First-principles data

crystal	space group	system	theory	result
BaBO3	P1	at 3 gigapascals	HSE06	theoretical smallest valence-to-conduction band gap at the same k-point 5.675 eV
LiHgBiF6	P3	[0001] axis strained uniaxially by -0.5%	HISS	theoretical band gap Eg 5.50 eV
Pb2Hg2S3Se	R-3m	-	r2SCAN	DOS within ~0.2 eV of EF 0.053 states/eV per atom
GePb2Si2C4Sn	P1	-	r2SCAN	volume per atom 16.2 Å³/atom